Relaxed structures from a DFT study of these cases:
- an O vacancy with added H near the interface of SiO2 on the polar faces of 4H-SiC (model 3)
- an O vacancy near the interface of SiO2 on the polar faces of 4H-SiC (model 3)

They can include metastable forms and reference structures, such as a clean host or a free molecule. Learned potentials proposed many of the starting structures, and made any amorphous part.

A periodic cell (C91H9O61Si119, charge +3), relaxed in r2SCAN:
280
Lattice="11.0972 0 0 -0.4268 11.089 0 -0.2774 0.1456 26.3739" pbc="T T T"
C 4.13 4.512 0.586
C 3.278 7.505 0.57
C 0.037 0.06 0.729
C 8.032 0.797 0.654
C 5.035 1.542 0.678
C 1.973 2.174 0.712
C 10.137 3.018 0.71
C 7.143 3.776 0.655
C 1.165 5.226 0.723
C 6.315 6.721 0.74
C 5.511 9.658 0.658
C 9.303 5.977 0.772
C 0.337 8.184 0.768
C 8.511 8.989 0.793
C 2.425 10.44 0.805
Si 3.73 2.777 1.22
Si 9.759 1.275 1.262
Si 6.744 2.045 1.291
Si 0.717 3.517 1.33
Si 8.847 4.257 1.304
Si 5.856 4.996 1.285
Si 2.873 5.757 1.251
Si 8.027 7.215 1.326
Si 5.015 7.957 1.284
Si 4.204 10.904 1.271
Si -0.106 6.467 1.351
Si 2.024 8.665 1.362
Si 10.221 9.453 1.393
Si 7.172 10.198 1.352
Si 1.6 0.551 1.619
C 3.729 2.772 3.148
C 9.738 1.285 3.187
C 6.735 2.033 3.184
C 0.759 3.505 3.212
C 8.865 4.246 3.2
C 5.868 4.991 3.179
C 2.894 5.744 3.163
C -0.087 6.471 3.234
C 8.025 7.227 3.214
C 5.018 7.954 3.183
C 2.048 8.685 3.243
C 7.174 10.173 3.226
C 4.178 10.902 3.186
C 10.184 9.437 3.268
C 1.621 0.554 3.4
Si 6.308 0.312 3.839
Si 8.442 2.522 3.829
Si 5.446 3.27 3.809
Si 2.47 4.018 3.821
Si 7.582 5.488 3.827
Si 4.593 6.23 3.821
Si 6.729 8.445 3.84
Si 3.354 1.062 3.877
Si 0.311 1.806 3.903
Si 10.568 4.752 3.851
Si 1.618 6.957 3.861
Si 9.729 7.708 3.87
Si 3.753 9.184 3.851
Si 0.77 9.897 3.942
Si 8.881 10.665 3.866
C 6.313 0.305 5.734
C 8.449 2.523 5.727
C 5.455 3.267 5.71
C 2.475 4.012 5.724
C 10.586 4.751 5.742
C 7.591 5.487 5.723
C 4.601 6.229 5.718
C 6.734 8.441 5.735
C 3.753 9.186 5.746
C 3.341 1.057 5.764
C 0.333 1.799 5.78
C 1.625 6.965 5.751
C 9.732 7.708 5.759
C 0.772 9.913 5.812
C 8.88 10.659 5.758
Si 6.739 2.03 6.35
Si 5.881 4.994 6.345
Si 1.626 0.563 6.408
Si 9.726 1.295 6.385
Si 3.757 2.783 6.368
Si 0.773 3.525 6.385
Si 8.879 4.253 6.354
Si 2.905 5.732 6.37
Si -0.079 6.477 6.384
Si 8.022 7.212 6.365
Si 5.029 7.948 6.368
Si 2.059 8.681 6.407
Si 10.157 9.427 6.413
Si 7.169 10.161 6.373
Si 4.185 10.904 6.382
C 6.737 2.03 8.234
C 3.749 2.785 8.25
C 8.886 4.261 8.235
C 5.877 5 8.231
C 8.026 7.218 8.247
C 1.619 0.567 8.302
C 9.731 1.294 8.26
C 0.776 3.526 8.273
C 2.898 5.739 8.259
C -0.076 6.49 8.272
C 5.025 7.949 8.257
C 2.051 8.691 8.294
C 10.157 9.437 8.303
C 7.171 10.158 8.263
C 4.176 10.905 8.265
Si 7.171 3.764 8.838
Si -0.093 0.073 8.943
Si 8.031 0.796 8.882
Si 5.022 1.546 8.879
Si 2.058 2.294 8.925
Si 10.163 3.014 8.883
Si 4.17 4.5 8.889
Si 1.199 5.253 8.911
Si 9.314 5.993 8.88
Si 6.324 6.725 8.871
Si 3.325 7.451 8.922
Si 0.347 8.211 8.944
Si 8.458 8.928 8.926
Si 5.461 9.671 8.894
Si 2.475 10.414 8.927
C 7.173 3.769 10.699
C 6.33 6.732 10.748
C 8.033 0.791 10.763
C 5.013 1.548 10.764
C 2.061 2.304 10.834
C 10.163 3.009 10.764
C 4.159 4.504 10.781
C 1.192 5.26 10.806
C 9.329 6 10.761
C 3.316 7.449 10.829
C 8.466 8.921 10.836
C 5.459 9.669 10.781
C 2.469 10.422 10.826
C -0.101 0.086 10.859
C 0.351 8.232 10.857
Si 6.738 2.042 11.303
Si 8.885 4.267 11.314
Si 5.886 5.005 11.314
Si 0.751 3.536 11.414
Si -0.076 6.504 11.45
Si 8.033 7.177 11.444
Si 5.037 7.938 11.402
Si 7.17 10.159 11.407
Si 4.185 10.91 11.411
Si 1.617 0.581 11.457
Si 9.696 1.322 11.479
Si 3.779 2.795 11.473
Si 2.887 5.723 11.476
Si 2.064 8.706 11.497
Si 10.155 9.454 11.517
C 6.739 2.019 13.113
C 8.914 4.275 13.131
C 5.871 5.007 13.128
C 1.63 0.597 13.348
C 0.73 3.557 13.287
C -0.052 6.52 13.349
C 5.045 7.904 13.275
C 7.163 10.135 13.28
C 4.207 10.902 13.304
C 2.887 5.703 13.434
C 8.039 7.132 13.37
C 2.097 8.72 13.437
C 9.655 1.339 13.464
C 3.814 2.797 13.455
C 10.16 9.478 13.47
Si 6.345 0.356 13.798
Si 10.523 4.809 13.849
Si 3.377 1.044 13.928
Si 0.305 1.841 13.949
Si 8.293 2.692 13.898
Si 5.669 3.328 13.908
Si 7.549 5.294 13.893
Si 4.654 6.163 13.879
Si 6.754 8.377 13.862
Si 2.421 3.954 14.013
Si 1.645 6.994 14.047
Si 9.727 7.702 14.017
Si 3.869 9.173 13.981
Si 0.809 9.975 14.026
Si 8.793 10.676 14.038
C 7.178 3.771 15.128
O 6.469 0.575 15.412
O 10.228 4.929 15.47
O 4.878 5.957 15.485
H 9.729 7.675 15.498
O 6.703 8.281 15.484
O 3.356 0.881 15.578
O 2.057 3.629 15.646
O 4.211 9.166 15.624
O 1.67 7.104 15.695
O 0.993 10.161 15.693
O 8.482 10.68 15.673
Si 0.84 2.609 16.102
H 7.174 3.775 16.214
Si 5.55 8.759 16.519
Si 1.979 11.116 16.536
Si 7.122 11.112 16.487
Si 10.489 4.804 17.058
Si 4.735 6.052 17.089
O 1.434 1.346 17.153
O -0.21 3.212 17.189
Si 1.828 6.634 17.244
O 6.292 9.969 17.303
O 7.947 1.21 17.485
O 3.204 5.859 17.488
O 5.217 7.544 17.524
O 0.689 5.572 17.57
O 5.531 4.865 17.816
O 2.646 10.569 17.852
O 9.331 5.43 17.988
H 1.133 1.382 18.076
O 1.736 7.78 18.381
Si 7.612 1.671 18.98
O 7.022 3.169 19.029
Si 5.699 4.079 19.22
Si 9.591 6.183 19.436
O 10.465 7.567 19.424
Si 2.546 10.491 19.481
O 4.439 3.122 19.596
O 6.555 0.653 19.685
Si 0.862 8.148 19.71
O 9.006 1.645 19.809
O 1.12 9.77 19.822
O 3.822 9.609 19.924
O 2.97 0.933 20.044
O 8.127 6.57 19.97
O 10.387 5.076 20.332
O 5.915 5.169 20.391
O 5.857 7.828 20.492
Si 3.822 2.153 20.751
Si 6.739 6.504 20.788
Si 4.777 8.899 21.04
O 1.336 7.578 21.157
Si 6.277 0.561 21.291
Si 9.03 1.698 21.421
O 4.988 1.468 21.637
O 5.594 10.117 21.746
O 2.916 3.028 21.753
Si 10.344 4.472 21.833
O 9.377 3.183 21.912
O 10.124 0.662 21.999
O 7.583 1.214 21.996
O 3.792 8.115 22.04
O 2.788 5.678 22.096
Si 2.452 7.251 22.288
O 0.686 4.114 22.448
O 7.109 6.388 22.366
Si 2.288 4.233 22.622
O 9.665 5.601 22.749
O 8.737 9.633 23.245
Si 8.271 6.004 23.411
Si 9.5 11.05 23.429
O 2.005 7.591 23.852
O -0.12 11.009 24.102
O 2.71 4.176 24.208
O 8.664 7.277 24.313
Si 8.055 8.738 24.406
O 9.047 0.827 24.468
O 7.806 4.906 24.479
O 6.448 8.62 24.52
O 7.149 2.434 24.65
O 5.295 4.148 24.592
O 4.083 6.415 24.746
O 3.95 9.129 24.674
O 5.962 11.112 24.65
Si 3.169 7.738 25.02
Si 3.926 4.829 25.08
Si 7.598 0.997 25.166
Si 6.776 3.889 25.166
Si 5.383 9.684 25.166
Si 0.804 0.393 25.544
O 1.396 1.965 25.706
O 8.546 9.439 25.779
O 1.775 10.608 25.786
H 4.767 1.669 25.952
H 9.893 3.19 25.985
H 0.834 5.362 25.998
H 6.058 6.867 26.018
H 0.053 8.338 26.043
H 9.056 6.141 26.056

A periodic cell (C91H9O61Si119, charge +3), relaxed in r2SCAN:
280
Lattice="11.0972 0 0 -0.4268 11.089 0 -0.2774 0.1456 26.3739" pbc="T T T"
C 7.136 3.775 0.649
C 4.123 4.515 0.599
C 3.287 7.503 0.569
C 0.046 0.055 0.734
C 8.039 0.799 0.653
C 5.039 1.539 0.689
C 1.982 2.167 0.722
C 10.145 3.013 0.715
C 1.172 5.219 0.734
C 6.322 6.72 0.744
C 5.516 9.661 0.662
C 9.309 5.97 0.765
C 0.345 8.176 0.775
C 8.522 8.986 0.796
C 2.432 10.437 0.807
Si 3.737 2.777 1.234
Si 9.765 1.27 1.267
Si 6.749 2.043 1.296
Si 0.722 3.513 1.342
Si 8.847 4.251 1.299
Si 5.856 4.995 1.291
Si 2.877 5.758 1.265
Si 8.035 7.21 1.328
Si 5.023 7.956 1.285
Si 4.211 10.902 1.281
Si -0.102 6.459 1.356
Si 2.032 8.657 1.367
Si 10.23 9.446 1.4
Si 7.181 10.197 1.351
Si 1.604 0.544 1.627
C 9.751 1.274 3.194
C 6.749 2.023 3.191
C 3.742 2.763 3.161
C 0.773 3.493 3.223
C 8.877 4.234 3.2
C 5.88 4.981 3.187
C 2.906 5.736 3.176
C -0.075 6.457 3.24
C 8.04 7.214 3.219
C 5.032 7.943 3.188
C 2.062 8.673 3.249
C 7.189 10.162 3.228
C 4.191 10.892 3.195
C 10.199 9.425 3.276
C 1.635 0.542 3.408
Si 6.324 0.301 3.846
Si 8.457 2.511 3.836
Si 5.461 3.259 3.821
Si 2.484 4.006 3.834
Si 7.596 5.475 3.834
Si 4.607 6.22 3.831
Si 6.744 8.434 3.845
Si 3.369 1.05 3.887
Si 0.325 1.793 3.914
Si 10.58 4.738 3.859
Si 1.631 6.945 3.871
Si 9.743 7.695 3.878
Si 3.769 9.171 3.858
Si 8.896 10.653 3.874
Si 0.785 9.884 3.951
C 6.336 0.287 5.741
C 8.471 2.504 5.737
C 5.476 3.247 5.723
C 2.495 3.992 5.738
C 7.613 5.466 5.733
C 4.621 6.21 5.73
C 6.758 8.423 5.742
C 3.362 1.038 5.774
C 0.354 1.78 5.791
C 10.607 4.73 5.753
C 1.645 6.945 5.762
C 9.755 7.687 5.769
C 3.775 9.167 5.754
C 0.794 9.895 5.821
C 8.903 10.641 5.767
Si 1.649 0.544 6.419
Si 9.748 1.276 6.398
Si 6.762 2.01 6.364
Si 3.778 2.762 6.382
Si 0.795 3.504 6.399
Si 8.901 4.231 6.369
Si 5.903 4.974 6.358
Si 2.925 5.711 6.384
Si -0.057 6.454 6.397
Si 8.044 7.19 6.374
Si 5.053 7.928 6.376
Si 2.081 8.661 6.415
Si 10.18 9.406 6.422
Si 7.193 10.142 6.382
Si 4.209 10.885 6.391
C 5.906 4.972 8.244
C 1.648 0.543 8.314
C 9.762 1.269 8.276
C 6.769 2.003 8.251
C 3.777 2.758 8.267
C 0.804 3.497 8.291
C 8.917 4.231 8.254
C 2.923 5.709 8.276
C -0.046 6.457 8.288
C 8.055 7.188 8.256
C 5.056 7.923 8.264
C 2.079 8.663 8.3
C 10.186 9.408 8.312
C 7.201 10.135 8.273
C 4.208 10.881 8.274
Si 8.065 0.77 8.901
Si 5.054 1.521 8.895
Si 2.088 2.268 8.944
Si 10.196 2.985 8.908
Si 7.201 3.738 8.857
Si 4.201 4.472 8.905
Si 1.225 5.215 8.937
Si 9.343 5.963 8.896
Si 6.353 6.696 8.882
Si 3.357 7.423 8.926
Si 8.485 8.898 8.931
Si 5.493 9.645 8.902
Si 2.507 10.386 8.929
Si 0.377 8.179 8.952
Si -0.49 11.133 8.952
C 7.21 3.739 10.719
C 8.08 0.761 10.791
C 5.054 1.519 10.783
C 10.206 2.972 10.802
C 4.196 4.471 10.798
C 1.223 5.207 10.847
C 9.363 5.963 10.779
C 6.364 6.697 10.759
C 3.355 7.415 10.825
C 8.496 8.883 10.836
C 5.499 9.639 10.787
C 2.511 10.386 10.823
C 2.098 2.268 10.862
C 0.386 8.19 10.863
C -0.489 11.135 10.868
Si 6.782 2.012 11.326
Si 8.923 4.232 11.34
Si 5.921 4.973 11.336
Si 5.073 7.908 11.409
Si 7.211 10.123 11.418
Si 4.226 10.875 11.416
Si 1.662 0.534 11.45
Si 9.752 1.284 11.507
Si 3.818 2.764 11.498
Si 0.79 3.48 11.479
Si 2.925 5.694 11.482
Si -0.041 6.462 11.472
Si 8.066 7.141 11.454
Si 2.107 8.668 11.486
Si 10.181 9.409 11.511
C 6.795 1.986 13.137
C 8.958 4.234 13.156
C 5.907 4.977 13.154
C 1.687 0.528 13.335
C 5.085 7.877 13.281
C 7.209 10.102 13.291
C 4.256 10.867 13.302
C 0.777 3.473 13.426
C 2.925 5.685 13.416
C -0.011 6.469 13.372
C 8.075 7.092 13.379
C 2.145 8.68 13.409
C 10.182 9.423 13.445
C 3.853 2.766 13.494
C 9.742 1.299 13.556
Si 6.39 0.319 13.805
Si 3.437 0.995 13.942
Si 8.344 2.659 13.943
Si 5.716 3.294 13.935
Si 10.551 4.765 13.911
Si 7.588 5.26 13.912
Si 4.682 6.143 13.886
Si 6.795 8.343 13.872
Si 0.423 1.722 13.982
Si 1.689 6.972 14.044
Si 9.762 7.657 14.023
Si 3.909 9.145 13.994
Si 0.829 9.891 13.972
Si 2.487 3.967 14.053
Si 8.835 10.626 14.069
C 7.215 3.743 15.155
O 6.493 0.533 15.416
O 10.17 4.952 15.5
O 4.822 5.955 15.501
H 9.764 7.667 15.503
O 6.753 8.253 15.493
O 3.391 0.766 15.579
O 4.262 9.13 15.629
O 0.927 10.045 15.624
O 2.181 3.896 15.699
O 1.734 7.163 15.68
O 8.507 10.645 15.699
O 0.973 1.526 15.869
H 7.206 3.76 16.24
Si 2.082 0.201 16.331
Si 5.602 8.743 16.525
Si 7.149 11.103 16.504
Si 1.369 2.953 16.754
Si 10.466 4.919 17.083
Si 4.696 6.077 17.104
O -0.089 3.393 17.299
Si 1.812 6.791 17.26
O 6.336 9.951 17.32
O 7.925 1.248 17.464
O 5.272 7.533 17.532
O 0.626 5.776 17.554
O 3.17 6 17.573
H 2.256 2.551 17.837
O 5.454 4.847 17.791
O 1.996 11.049 17.858
O 9.267 5.523 17.971
O 1.668 7.95 18.381
Si 7.583 1.732 18.953
O 7.009 3.24 19.025
Si 5.664 4.124 19.22
Si 9.488 6.292 19.417
O 10.376 7.663 19.394
Si 2.313 10.683 19.433
O 6.486 0.753 19.643
O 4.401 3.185 19.616
Si 0.763 8.243 19.723
O 3.663 9.77 19.686
O 8.973 1.655 19.781
O 8.019 6.718 19.912
O 0.998 9.85 19.924
O 2.9 1.032 20.165
O 10.26 5.172 20.317
O 5.867 5.258 20.353
O 5.681 7.917 20.392
Si 6.625 6.641 20.726
Si 3.781 2.248 20.799
Si 4.593 9.041 20.845
Si 6.219 0.648 21.248
O 1.187 7.582 21.156
Si 9.017 1.693 21.39
O 5.428 10.207 21.611
O 4.994 1.613 21.662
O 2.887 3.138 21.794
Si 10.263 4.524 21.798
O 9.386 3.175 21.872
O 3.601 8.305 21.88
O 10.113 0.665 21.981
O 7.57 1.196 21.965
O 2.779 5.78 22.086
Si 2.366 7.34 22.244
O 7.015 6.555 22.309
O 0.632 4.264 22.408
Si 2.232 4.352 22.619
O 9.506 5.58 22.73
O 8.761 9.638 23.244
Si 8.133 6.069 23.366
Si 9.508 11.063 23.415
O 2.009 7.632 23.845
O -0.112 11.035 24.095
O 2.612 4.279 24.219
O 8.63 7.284 24.298
O 7.579 5.013 24.433
Si 8.066 8.759 24.406
O 9.048 0.818 24.466
O 6.46 8.67 24.523
O 7.214 2.475 24.64
O 5.187 4.02 24.624
O 4.102 6.412 24.748
O 3.962 9.131 24.667
O 5.941 11.155 24.66
Si 3.182 7.739 25.005
Si 3.879 4.83 25.087
Si 7.604 1.018 25.16
Si 6.707 3.889 25.155
Si 5.381 9.713 25.166
Si 0.808 0.394 25.544
O 1.412 1.963 25.719
O 8.576 9.432 25.786
O 1.783 10.613 25.791
H 4.765 1.668 25.964
H 9.906 3.18 25.99
H 0.846 5.353 26.009
H 9.059 6.141 26.047
H 6.068 6.863 26.022
H 0.062 8.332 26.05

A periodic cell (C91H9O61Si119, charge +2, net moment 1 μB), relaxed in r2SCAN:
280
Lattice="11.0972 0 0 -0.4268 11.089 0 -0.2774 0.1456 26.3739" pbc="T T T"
C 4.131 4.52 0.598
C 3.276 7.513 0.58
C 0.034 0.066 0.741
C 8.032 0.804 0.663
C 5.035 1.549 0.687
C 1.975 2.178 0.721
C 10.136 3.024 0.721
C 7.143 3.784 0.665
C 1.165 5.23 0.734
C 5.51 9.665 0.668
C 9.303 5.984 0.782
C 6.315 6.729 0.75
C 0.335 8.19 0.777
C 8.508 8.997 0.807
C 2.424 10.45 0.813
Si 3.732 2.783 1.232
Si 9.758 1.281 1.275
Si 6.745 2.051 1.302
Si 0.715 3.521 1.343
Si 8.849 4.263 1.317
Si 5.858 5.003 1.298
Si 2.873 5.762 1.264
Si 8.028 7.221 1.337
Si 5.016 7.963 1.295
Si 4.206 10.91 1.281
Si -0.106 6.471 1.363
Si 2.022 8.67 1.373
Si 10.219 9.455 1.404
Si 7.173 10.203 1.363
Si 1.596 0.555 1.631
C 9.734 1.293 3.196
C 6.733 2.041 3.193
C 3.727 2.78 3.157
C 0.756 3.512 3.222
C 8.863 4.254 3.21
C 5.866 4.999 3.188
C 2.891 5.752 3.173
C -0.089 6.478 3.243
C 8.022 7.234 3.223
C 5.015 7.961 3.192
C 7.17 10.181 3.235
C 4.174 10.91 3.193
C 2.045 8.693 3.251
C 10.181 9.444 3.277
C 1.617 0.561 3.41
Si 6.307 0.319 3.847
Si 8.441 2.528 3.838
Si 5.445 3.276 3.819
Si 2.468 4.023 3.829
Si 7.581 5.494 3.836
Si 4.592 6.236 3.829
Si 6.728 8.451 3.847
Si 3.352 1.069 3.885
Si 0.309 1.812 3.913
Si 10.567 4.757 3.86
Si 1.617 6.963 3.869
Si 9.727 7.714 3.878
Si 3.752 9.19 3.858
Si 8.879 10.67 3.874
Si 0.767 9.903 3.95
C 6.308 0.314 5.741
C 8.445 2.53 5.735
C 5.45 3.274 5.719
C 2.471 4.02 5.732
C 7.587 5.494 5.732
C 4.596 6.237 5.726
C 6.73 8.448 5.741
C 3.336 1.065 5.771
C 0.328 1.807 5.788
C 10.582 4.758 5.751
C 1.621 6.973 5.759
C 9.728 7.715 5.767
C 3.748 9.194 5.753
C 0.768 9.921 5.819
C 8.876 10.667 5.764
Si 1.62 0.573 6.412
Si 9.72 1.303 6.39
Si 6.732 2.039 6.356
Si 3.75 2.793 6.374
Si 0.768 3.533 6.391
Si 8.872 4.261 6.36
Si 5.874 5.003 6.351
Si 2.899 5.741 6.375
Si -0.085 6.485 6.388
Si 8.015 7.22 6.369
Si 5.024 7.956 6.372
Si 2.053 8.691 6.412
Si 10.15 9.436 6.416
Si 7.164 10.17 6.376
Si 4.18 10.914 6.387
C 6.733 2.037 8.24
C 8.882 4.267 8.241
C 5.871 5.005 8.238
C 1.614 0.575 8.307
C 9.727 1.301 8.267
C 3.743 2.792 8.259
C 0.772 3.533 8.282
C 2.894 5.745 8.265
C -0.08 6.495 8.277
C 8.023 7.224 8.251
C 5.021 7.955 8.261
C 2.048 8.697 8.301
C 10.153 9.444 8.307
C 7.167 10.165 8.266
C 4.172 10.913 8.271
Si 7.164 3.773 8.84
Si 10.998 0.084 8.942
Si 8.024 0.805 8.881
Si 5.016 1.556 8.881
Si 2.051 2.302 8.93
Si 10.156 3.023 8.885
Si 4.163 4.51 8.894
Si 1.193 5.26 8.914
Si 9.307 6 8.88
Si 6.318 6.732 8.871
Si 3.32 7.457 8.92
Si 0.34 8.219 8.938
Si 8.45 8.936 8.921
Si 5.456 9.679 8.892
Si 2.469 10.425 8.926
C 7.167 3.776 10.702
C 8.027 0.798 10.764
C 5.008 1.556 10.768
C 2.054 2.31 10.848
C 10.157 3.016 10.768
C 4.152 4.511 10.792
C 1.187 5.266 10.814
C 9.324 6.006 10.764
C 6.327 6.736 10.75
C 3.315 7.451 10.832
C 8.46 8.927 10.836
C 5.456 9.675 10.78
C 2.464 10.431 10.83
C -0.104 0.094 10.866
C 0.346 8.238 10.855
Si 6.735 2.047 11.3
Si 8.882 4.27 11.311
Si 5.883 5.008 11.313
Si 0.744 3.541 11.421
Si -0.079 6.507 11.444
Si 8.03 7.18 11.439
Si 5.038 7.942 11.396
Si 7.168 10.165 11.4
Si 4.186 10.915 11.402
Si 1.613 0.589 11.462
Si 9.691 1.33 11.477
Si 3.774 2.8 11.478
Si 2.88 5.726 11.483
Si 2.066 8.708 11.471
Si 10.15 9.459 11.497
C 6.73 2.028 13.113
C 8.904 4.283 13.13
C 5.864 5.014 13.129
C 0.716 3.567 13.293
C 5.043 7.91 13.271
C 7.16 10.141 13.277
C 4.209 10.907 13.293
C 1.625 0.61 13.383
C -0.058 6.532 13.35
C 8.033 7.139 13.371
C 2.1 8.725 13.42
C 9.643 1.347 13.457
C 3.804 2.805 13.465
C 2.876 5.71 13.471
C 10.155 9.486 13.47
Si 6.346 0.364 13.79
Si 3.393 1.048 13.934
Si 8.287 2.697 13.893
Si 5.662 3.334 13.907
Si 10.511 4.816 13.85
Si 7.543 5.297 13.892
Si 4.654 6.169 13.878
Si 6.753 8.384 13.858
Si 0.81 9.976 13.922
Si 0.277 1.867 13.988
Si 2.397 3.943 14.045
Si 1.632 7.006 14.037
Si 9.719 7.704 14.01
Si 3.879 9.183 13.969
Si 8.784 10.693 14.032
C 7.173 3.773 15.128
O 6.468 0.575 15.407
O 10.182 4.996 15.459
O 4.913 5.974 15.483
H 9.731 7.705 15.493
O 6.703 8.293 15.483
O 3.437 0.833 15.569
O 4.203 9.151 15.617
O 2.024 3.602 15.659
O 1.619 7.259 15.715
O 1.12 10.05 15.742
O 8.48 10.684 15.672
H 1.28 9.129 16.061
Si 0.823 2.539 16.169
H 7.173 3.775 16.214
Si 5.546 8.766 16.514
Si 7.119 11.118 16.484
Si 2.434 0.202 16.63
Si 10.463 4.809 17.035
O 1.382 1.31 17.091
Si 4.738 6.066 17.078
O -0.278 3.23 17.157
Si 1.81 6.647 17.235
O 6.285 9.976 17.301
O 3.19 5.882 17.422
O 7.93 1.215 17.488
O 0.677 5.583 17.524
O 5.214 7.554 17.528
O 5.503 4.876 17.827
O 2.686 10.585 17.867
O 9.332 5.46 17.992
O 1.721 7.798 18.367
Si 7.607 1.683 18.982
O 7.019 3.185 19.023
Si 5.696 4.09 19.228
Si 9.596 6.196 19.44
O 10.474 7.581 19.433
Si 2.55 10.514 19.495
O 4.441 3.138 19.622
O 6.545 0.676 19.698
Si 0.869 8.164 19.721
O 8.998 1.652 19.81
O 1.129 9.778 19.829
O 3.812 9.595 19.928
O 8.137 6.59 19.985
O 3.018 0.923 20.109
O 10.394 5.094 20.338
O 5.924 5.188 20.39
O 5.868 7.847 20.505
Si 3.837 2.167 20.784
Si 6.746 6.521 20.796
Si 4.777 8.914 21.046
O 1.356 7.579 21.157
Si 6.284 0.585 21.308
Si 9.046 1.7 21.419
O 5.023 1.521 21.676
O 2.924 3.038 21.782
Si 10.35 4.482 21.835
O 5.581 10.141 21.751
O 9.393 3.187 21.909
O 10.135 0.665 22.006
O 7.604 1.212 22.006
O 2.8 5.686 22.11
O 3.805 8.12 22.055
Si 2.464 7.26 22.3
O 7.107 6.393 22.374
O 0.691 4.136 22.459
Si 2.293 4.245 22.641
O 9.661 5.605 22.751
O 8.733 9.643 23.254
Si 8.269 6.009 23.42
Si 9.497 11.059 23.438
O 2.007 7.603 23.859
O -0.125 11.013 24.115
O 2.708 4.191 24.227
O 8.662 7.285 24.315
Si 8.052 8.746 24.417
O 9.045 0.839 24.474
O 7.807 4.907 24.484
O 6.445 8.626 24.525
O 5.295 4.163 24.601
O 7.142 2.44 24.659
O 3.949 9.138 24.684
O 5.965 11.116 24.658
O 4.082 6.425 24.756
Si 3.169 7.748 25.035
Si 3.927 4.841 25.099
Si 7.598 1.004 25.179
Si 6.775 3.895 25.18
Si 5.383 9.691 25.18
Si 0.794 0.4 25.559
O 1.395 1.97 25.716
O 8.543 9.448 25.786
O 1.774 10.623 25.796
H 4.767 1.677 25.962
H 9.89 3.197 25.996
H 0.833 5.367 26.009
H 6.057 6.874 26.029
H 9.055 6.146 26.067
H 0.051 8.344 26.053
